DFT results

crystal; space group; theory; result
Mg7Sc2; P-31m, #162; r2SCAN; Sc 3d projected DOS at the Fermi level (states/eV per Sc atom) 1.29
CoIr7; Fm-3m; r2SCAN; calculated Eg 0.00 eV
Ti3Pt4Sb4; I-42m; r²SCAN shifted to the HSE06 gap; "calculated absorption threshold measured from the band-gap energy 0.51 eV; direct-transition absorption onset at α = 10 × 10⁴ cm⁻¹ 2.19 eV; direct optical absorption coefficient α at λ = 589 nm 4.8 per μm; photovoltaic efficiency limit of a 0.5 μm film from direct optical transitions 16.9 %"
YSc2Cu4Ge4; Immm; r2SCAN; "plasma frequency 3.11 eV; Fermi velocity vF (rms) 5.72 ×10⁵ m/s; product of resistivity and mean free path 30.6 ×10⁻¹⁶ Ω m²; minimum plasma frequency 2.45 eV; max. plasma freq. 3.66 eV; figure of merit ρλ along the optimal transport axis 24.3 ×10⁻¹⁶ Ω m²"
MnPdAu2; P4/mmm; r2SCAN; average interband ε₂ between 800 and 2500 nm 36
Sn2BiAgSe4; P2/m, #10; r²SCAN+rVV10; "occupied Sn 5s band center relative to the Fermi level -6.17 eV; 5p orbital population per Sn atom (occupied states) 1.7; 4p orbital population per Se atom (occupied states) 4.6; occupied Se 4p band center relative to the Fermi level -3.37 eV"
CuLaBaS3; Pnma, #62; r²SCAN+rVV10 shifted to the HSE06 gap; "calculated absorption threshold measured from the band-gap energy 0.37 eV; direct-transition absorption onset at α = 10 × 10⁴ cm⁻¹ 3.37 eV; direct optical absorption coefficient α at λ = 589 nm 0.39 per μm; photovoltaic efficiency limit of a 0.5 μm film from direct optical transitions 13.0 %"
K3P; P63/mmc, #194; r²SCAN+rVV10; electron effective mass m* 0.20 m_0
Ca3MgZn4; P4/mmm; r2SCAN; calculated Eg 0.00 eV
Al3CuHf2; R-3m, #166; r2SCAN; "ρλ along the worst axis 15.3 ×10⁻¹⁶ Ω m²; transport spin polarization -11 %"
NiYP; P-6m2, #187; r2SCAN; "imaginary part of the dielectric constant due to interband transitions at 3 eV 6.4; imaginary part of the dielectric constant due to interband transitions at 5 eV 8.6"
Sc2CaSe4; Fd-3m, #227; r²SCAN+rVV10; mean atomic volume 27.1 Å^3/atom